First-principles data

vdW-DF-cx predicts that MgZnO2 (P4/mmm) (+3% biaxial strain in the (001) plane) has a lowest optical phonon at the zone centre (negative if imaginary) of 141.8 cm⁻¹. PET-OMAD-S (machine-learned potential) predicts that Ta6HfC7 (Immm) has a volume of 11.1 Å³/atom. DFT (PBEsol) predicts that La2PdO4 (I4/mmm) (at the lattice parameters of La2CuO4) has a density of states within about 0.2 eV of the Fermi level of 0.210 states/eV per atom. DFT (PBE) predicts that CsCl-type YZn has a density of states within about 0.2 eV of the Fermi level of 1.122 states/eV per atom and a mean Fermi velocity of 3.097 10⁵ m/s. r2SCAN meta-GGA predicts that ZrSiC2 (P63mc) (remark: doubtful: it includes the strain energy of another functional's geometry) has a formation energy of -0.11 eV/atom. DFT (PBEsol) predicts that KLaTi2O6 (Amm2) (uniaxial [100] strain of +1%) has an energy relative to the unstrained cell of 0.948 meV/atom and a uniaxial stress, positive in tension of 2.620 GPa. SevenNet-l3i5 (machine-learned potential) gives BaAl4Si3 (P4/mmm) a lowest optical phonon at the zone centre (negative if imaginary) of 39.34 cm⁻¹. DFT (PBEsol) predicts that a nanosheet of NbWS2Se2 (biaxial in-plane strain ε = +1.5%) has a work function of 5.72 eV. DFT (PBE) predicts that NiSi2 (nickel disilicide) (Fm-3m) has a density of states at the Fermi level of 0.304 states/eV per atom, a mean Fermi velocity of 6.862 10⁵ m/s, a shear modulus (Hill average) of 47.97 GPa, a Young's modulus (Hill average) of 129.6 GPa, an elastic constant C11 of 181.3 GPa and an elastic constant C12 of 126.8 GPa. DFT-LDA predicts that ordered PbZr0.5Ti0.5O3 (P4mm) has a density of 8.195 g/cm³, a mean distance to the nearest neighbour of 2.027 Å, a lattice constant a of 5.593 Å, a lattice constant c of 4.206 Å and a shortest distance from Pb to another atom of 2.506 Å. PET-MAD-S 1.6 (machine-learned potential) gives ScGa2AlN4 (P-42m) a bulk modulus of 179 GPa. r2SCAN meta-GGA predicts that ordered Zn0.5Hg0.5Te (P4/mmm) (remark: doubtful) has a volume of 26.1 Å³/atom. DFT (PBEsol) gives Zn3SSe2 (Immm) a formation energy of -0.45 eV/atom. In experiments on Ru (P63/mmc), a = 2.71 Å (surface lattice constant of (0001)) and the density is 12.1 g/cm³ (hcp, 298 K). DFT (PBEsol) gives hcp Ru (P63/mmc) a lattice constant a of 2.691 Å, a lattice constant c of 4.241 Å, a density of 12.62 g/cm³, a mean distance to the nearest neighbour of 2.629 Å and a shortest distance from Ru to another atom of 2.629 Å. PET-OMAD-S (machine-learned potential) gives Zr3Mo2AlN6 (P3m1) a volume of 10.7 Å³/atom. GFN1-xTB (tight binding) predicts that NaAg4I5 (C2/m) has a volume of 29.2 Å³/atom.